First-principles data

We ran rev-vdW-DF2 on the band of the O-H stretch of OH bonded to three Zn (3 modes per cell) at the reacting site before the step O-H* + HfCl4 → O-HfCl3* + HCl on OH-terminated wurtzite ZnO(0001) (5.6 bridging OH nm⁻²) (supercell cross-section 1.1 nm²) (remark: such values missed their lab check in r2SCAN+rVV10; the slab has an unscreened polarization field) and found that its intensity-weighted average harmonic wavenumber is 3668 cm^-1. When bilayer WSSe with the S–S interface (Se–W–S/S–W–Se) and AbA BcB stacking (1 GPa pressure applied perpendicular to the layers, first letter is the lowest site, anion sites in capitals) is calculated with DFT-LDA (remark: not checked against measurements), the van der Waals gap (distance between facing atomic planes) is 2.785 Å, the electrostatic potential jump from the vacuum below to the vacuum above is -114.8 mV, the interlayer shear mode frequency in the rigid-layer approximation is 21.5 cm^-1, the interlayer breathing mode frequency in the rigid-layer approximation is 34.2 cm^-1, the VB1–VB2 splitting at K is 125 meV and the ΔV (electrostatic potential averaged over atomic sites, top layer − bottom layer) is -113.2 mV. When a W atom (in Cl3H2NW; bonded to N and 3 Cl, and to 2 O of the surface) of the adsorbed product of the step O-WCl4* + NH3 → O-WCl3(NH2)* + HCl (earlier: WCl5 binds at O-H and loses Cl as HCl) on α-cristobalite SiO2(101) with 4.9 single silanols per nm² (coverage 0.61 per nm²) is calculated with r²SCAN+rVV10 (remark: the product may have lower forms), the W–N bond length is 1.89 Å, the W-Cl bond length (min) is 2.31 Å, the maximum bond distance r_max(W–Cl) is 2.36 Å, the shortest W–O_surf bond distance is 1.88 Å, the maximum W–O bond distance to the substrate is 2.43 Å and the z − z(top heavy atom of the adsorbate-free surface) is 1.3 Å. We ran HSE06 hybrid DFT on wurtzite ZnS with Cd on 4.17% of the cation sites (stress-free, one quasi-random Zn46Cd2S48 cell) (remark: this method missed its lab check) and found that its calculated band gap (counting any defect levels) is 3.28 eV. When a C atom (bonded to H, 2 C and Mo, and to Ru of the surface; C-C 1.47 Å, C-Mo 2.41 Å, C-surface Ru 2.25 Å) of intact adsorbed Mo(C6H6)2 on clean Ru(0001) (adsorbed at a surface density of 0.99 × 10¹⁴ per cm²) is calculated with r²SCAN on r²SCAN+rVV10 geometries (remark: partly dissociated, with a bond stretched by over 18%; at best metastable, as a reacted form is lower), the Bader atomic charge q(C) in the electronic ground state is -0.26 e, the q_Bader(C) with the core hole (hole charge included) is -1.21 e and the number of electrons gained by the adsorbate on core-hole formation from Bader analysis, which overestimates the charge transfer is 0.94. We ran r2SCAN meta-GGA on the recoil ejection of F from the surface of initially clean asymmetric-dimer Ge(100)-p(2×2) with HF added to a coverage of 0.8 × 10¹⁴ cm⁻² (outward normal impulse on an outermost fluorine atom bound to 1 surface germanium atom, 1.28 nm² simulation cell at 0 K) (remark: this method missed its lab check on differences between elements' cohesive energies) and found that its ΔE for removal of neutral F to infinity (all atoms frozen) is 4.87 eV. When a Ti substitutional on Ga in zincblende gallium phosphide (total magnetic moment 0 μB for q = +1 and 1 μB for q = 0) is calculated with HISS (remark: such values missed their lab check), the ΔE_rel at q = +1, initial geometry q = 0 is 0.19 eV, the S (q = +1, from the q = 0 geometry) is 6.0, the effective phonon energy at charge +1, +1/0 configuration coordinate is 30 meV, the ΔE_rel at q = 0, initial geometry q = +1 is 0.19 eV, the S (q = 0, from the q = +1 geometry) is 6.1 and the effective phonon energy at charge 0, +1/0 configuration coordinate is 31 meV. When SiH2CH3 on the Si-terminated (111) surface of NiSi2 precovered with 15.6 Ni/nm² (cell cross-section 1.15 nm^2) is calculated with rev-vdW-DF2, the net Bader charge of the adsorbate is 0.13 e, the change in work function due to adsorption is -0.45 eV and the highest unscaled harmonic adsorbate frequency ω_max is 3037 cm^-1. When Zr(C2H5)I3* → Zr(C2H4)I3* + H* on D0₂₃-ZrAl3(110), Al-terminated is calculated with rev-vdW-DF2 (remark: this method missed its lab check; the barrier may be too low, as DFT didn't follow the whole path), the forward barrier Ea,fwd, referenced to the adsorbed reactant is 0.70 eV. We ran r²SCAN+rVV10 on a parallel bilayer of CdI2-type CaCl2 in AbC BcA stacking (registry given bottom first, anions in caps) (remark: not checked against measurements) and found that its valence-band maximum (VBM) energy referenced to the upper vacuum level, at a fraction 0.19 of the path from Γ to K is -8.416 eV, its fraction of the VBM probability density in layer 1 from the bottom is 50 %, its fraction of the VBM probability density in layer 2 from the bottom is 50 %, its M-valley conduction band edge Ec relative to the vacuum level on the upper side is -2.339 eV, its share of the CBM partial charge density in layer 1 from the bottom is 50 % and its share of the CBM partial charge density in layer 2 from the bottom is 50 %. We ran HISS on Pt on Si's site with added H near the interface of SiO2 on Si0.75Ge0.25(001) strained to Si (3.4 Å from interface 1 on the Si0.75Ge0.25 side) (remark: one site in one model; one charge is only metastable; not checked against measurements) and found that its Et − Ev (-1/-2), Si0.75Ge0.25 is 1.30 eV. We ran r2SCAN meta-GGA on an O atom (bonded to 1 In and 3 Zn; 3.44 Å from the defect) at an O vacancy with one H 2.6 Å away (charge -1; as H on metal; the missing O was bonded to 3 In and 1 Zn; the metals nearest to the vacant site are In at 1.8 Å, Zn at 2.3 Å, In at 2.3 Å, In at 2.6 Å and Zn at 2.8 Å) in amorphous In-Ga-Zn oxide (In:Ga:Zn = 2:1:3) (remark: not checked against measurements; a learned potential made the glass; it may ionize in a larger cell; metals trap two of the electrons, and in HSE06 such forms are almost never as stable as charge +1; without the cell's charged background, about 0.2 eV higher per unit of positive charge; with the core hole its sign may differ) and found that its initial-state O 1s core-level binding energy shift relative to the O average in the defect-free film is 0.49 eV and its O 1s binding energy shift without final-state effects, relative to the same atom in the absence of the defect is 0.26 eV. When Si on Al's site in GaAl3P4 [P-43m] (an ordered alloy) is calculated with HSE06 + a hydrogenic model with r²SCAN's band mass (remark: this method missed its lab check), the transition level ε(0/+) measured from the VBM is 2.16 eV and the transition level ε(0/+) measured down from the CBM is 0.15 eV. We ran PBEsol on HSE06 geometries on the Zr–Lu complex (Zr(Hf)–Lu(Hf)) in monoclinic hafnium oxide [P2_1/c, no. 14] (charge +1, spin 1, about C1 symmetry, nucleus: Hf with 7 O at 2.04 to 2.20 Å, 2.11 Å from the atom with the most spin) and found that its net spin within the atom's Voronoi cell is -0.012 electrons. We ran r²SCAN+rVV10 on the etch step *AlCl + HCl(g) → *AlCl-Cl + H (on 1 Cl) (HCl splitting its H-Cl bond; once the site has reacted with 1 HCl) on amorphous Al2O3 with no adsorbates or capping groups (before the step the site Al has bonds of 1.71, 1.79 and 1.82 (to O) and 2.11 Å (to Cl), 1.11 nm² slab cell) (remark: not checked against measurements; a lower path may exist; one patch of a glass that a learned potential made) and found that its ΔE‡ relative to the adsorbed reactants is 0.87 eV and its energy of the transition state with respect to the infinitely separated reactants is 0.30 eV. When an O atom (bonded to 2 Zr at 2.02 to 2.20 Å and 1 W at 2.09 Å; 2.4 Å from the defect's centre; 1.8 Å into the orthorhombic Hf0.5Zr0.5O2 from the electrode's outer plane that the polarization points towards) at F on O's site (2.4 Å into the orthorhombic Hf0.5Zr0.5O2 from the electrode's outer plane that the polarization points towards) in a stack of orthorhombic Hf0.5Zr0.5O2 between W(001) electrodes with 6.0 more O per nm² is calculated with PBEsol ΔSCF on r²SCAN geometries (remark: atoms' shifts narrowly missed their lab check; one small model of the interface; the stack has a lower, rebuilt form), the defect-induced shift in the O 1s binding energy of the same atom is 0.25 eV, the O 1s initial-state shift referenced to the same atom without the defect is 0.25 eV and the core-hole screening contribution to the O 1s shift with respect to the same atom in the absence of the defect is 0.00 eV. We ran HSE06 on r²SCAN geometries on an In atom (bonded to 5 O at 2.12 to 2.22 Å) in amorphous In-Ga mixed oxide with a molar In-to-Ga ratio of 1:1 (quenched sample no. 5, free of defects) (remark: such values missed their lab check, which had only other elements; a learned potential made the glass) and found that its C_Q (e²qQ/h) of ¹¹⁵In is 211 MHz. We ran PBEsol on HSE06 geometries on the Y–Hf complex (Y(Al)–Hf(Al)) in wurtzite aluminum nitride (charge -1, spin 1, about Cs symmetry, nucleus: Al with 4 N at 1.80 to 1.92 Å, 3.27 Å from the atom with the most spin, mean of 2 alike) (remark: the isotropic part lacks core polarization) and found that its ²⁷Al Fermi contact coupling A_iso is 18.7 MHz and its axial part b of the aluminum-27 hyperfine interaction (A∥ = A_iso + 2b) is 0.79 MHz. When the S–N complex (S(O)–N(O)) in β-gallium oxide [C2/m, no. 12] (ground-state configuration in each charge state) is calculated with DD-r²SCAN (remark: its two charges lie on unlike sites or axes; not checked against measurements), the transition level ε(+/3+) measured from the VBM is 1.89 eV, the ∂(ε(+3/+1) − E_VBM)/∂P is -5 meV/GPa and the ∂(E_CBM − ε(+3/+1))/∂P is 50 meV/GPa. When an In atom (bonded to 5 O; 3.83 Å from the defect) at an O vacancy holding two H (charge 0; as one H on metal and a hydroxyl; the missing O was bonded to 3 In; nearest metals In at 2.0 Å, In at 2.2 Å, In at 2.3 Å, Zn at 3.0 Å and In at 3.2 Å) in am-InGaZnO4 is calculated with LAK on r²SCAN geometries (remark: such values missed their lab check, which had only other elements; a learned potential made the glass; includes a lasting rearrangement of the glass), the C_Q (e²qQ/h) of ¹¹⁵In is 336 MHz. When HCl* decomposition into Cl* + H* on nickel/silicon-terminated NiSi(111) with 6.9 Cl per nm² already adsorbed (cell cross-section 1.16 nm^2) is calculated with harmonic transition-state theory on rev-vdW-DF2 (remark: this method missed its lab check on clean surfaces' barriers; the layer rearranges into a higher form than its reference, and a lower one may exist), the log10 of the site-normalized backward rate constant in s⁻¹ at unit coverages, 300 °C is 5.2. When Ru(EtCp)2 adsorbed on a free monolayer of WS2 (coverage 0.72 per nm², intact) is calculated with RPBE-D3//r²SCAN+rVV10 (remark: not checked against measurements), the adsorption energy E_ads (negative = exothermic) is -0.77 eV. We ran r2SCAN meta-GGA on a S interstitial in orthorhombic titanium disilicide (TiSi2) [Cmcm, no. 63] (lowest-energy site, S coordinated by 3 Si and 2 Ti) and found that its nearest S–Si separation is 2.02 Å, its nearest S–Ti separation is 2.20 Å and its shortest distance from S to any Si site of the undistorted host lattice is 1.37 Å. When the THF-ligated AlBr3 losing atomic Br in the gas phase to form AlBr2(thf) (thf: tetrahydrofuran) is calculated with CCSD(T)//ωB97X-D3(BJ) (remark: not checked against measurements), the energy required to break the bond at T = 0 K is 4.58 eV. We ran HSE06 ΔSCF on r²SCAN+rVV10 geometries on a Se atom (in HSe; bonded to H, and to 2 Zr of the surface) of reacted H2Se (split into HSe (on Zr) and H (on O)) on bare monoclinic ZrO2(-111) (coverage 0.75 per nm²) (remark: its lab check passed, but had no case like this; its calibration, in a metal, may not carry over; other products may be lower) and found that its Se 3d5/2 core-level binding energy (CLBE, from the surface's pre-adsorption vacuum level, aligned to one measured peak) is 59.30 eV. We ran ωB97X-D3(BJ) on the reactant complex of the gas-phase ligand exchange Mo(CH2CHCH2)Cp(CO)2 + Al(CH3)3 → Mo(CH3)Cp(CO)2 + Al(CH2CHCH2)(CH3)2 (spin-zero state) and found that its ΔS(298 K, 1 bar) relative to separated reactants is -161.5 J/(mol K) and its net charge of the first reactant fragment from Hirshfeld population analysis is 0.18 e. When a Zn atom (neighbours O at 1.87, 1.89 and 1.94 Å; nearest metal Ga at 2.65 Å; 2.23 Å from the defect) at an O vacancy (charge +2; the missing O was bonded to 1 In and 2 Zn; nearest metals Zn at 1.9 Å, Zn at 2.2 Å, Zn at 2.6 Å, In at 3.0 Å and In at 3.4 Å) in amorphous mixed oxide of indium, gallium and zinc in the atomic proportions 1:1:4 is calculated with r²SCAN ΔSCF (remark: not checked against measurements; a learned potential made the glass; without the cell's charged background, about 0.2 eV higher per unit of positive charge), the ΔBE(Zn 2p) relative to the Zn mean in the defect-free film is 0.83 eV. When a surface Si atom (bonded to 3 Co and 2 Si, and to Cl of the adsorbate; level with the adsorbate-free surface's top heavy atom) beside reacted SnCl4 (split into Cl2Sn (on Co and Si) and 2 × Cl (on Co and Si)) on bare CoSi2(111), ending in a Si-Co-Si trilayer (coverage 0.91 per nm²) is calculated with r²SCAN+rVV10 (remark: other products may be lower), the Si-Co bond length (min) is 2.25 Å, the maximum bond distance r_max(Si–Co) is 2.31 Å, the shortest Si-Si bond distance is 2.53 Å, the largest bonded Si–Si distance is 2.60 Å and the bond length between surface Si and adsorbate Cl is 2.23 Å. We ran DFT-LDA on a bilayer of GaSe-type Ga2SSe (S-Ga-Ga-Se from the bottom) in AbbA BccB stacking (registry given bottom first, anions in caps) (remark: not checked against measurements) and found that its valence-band maximum (VBM) vs. vacuum above the slab is -5.626 eV and its conduction band minimum relative to the top vacuum level is -3.940 eV. We ran LAK on r²SCAN geometries on an O atom (bonded to 1 Ga and 3 Zn; 3.20 Å from the defect) at an O vacancy (charge +2; the missing O was bonded to 1 Ga and 3 Zn; nearest metals Zn at 2.1 Å, Zn at 2.3 Å, Zn at 2.5 Å, Ga at 3.1 Å and Zn at 3.3 Å) in amorphous Ga-Zn mixed oxide with a molar Ga-to-Zn ratio of 1:2 (remark: such values missed their lab check; a learned potential made the glass; includes a lasting rearrangement of the glass) and found that its ¹⁷O quadrupolar coupling constant C_Q is 2.33 MHz. When a missing Si atom close to the Si3N4/Si(111) heterointerface (1.7 Å inside the Si as measured from interface 1, site with 4 bonds to Si, EF = 0 (VBM of Si), relative to elemental Si) is calculated with r2SCAN meta-GGA (remark: one site in one model; not checked against measurements), the E_form(q = -1) is 3.88 eV and the E_form(q = -2) is 4.83 eV. When CHC(O)O(a) → CC(O)O(a) + H(a) on the Rh(100) facet is calculated with r²SCAN+rVV10//rev-vdW-DF2 (remark: not checked against measurements), the reaction energy for separately adsorbed reactants and products is 0.04 eV.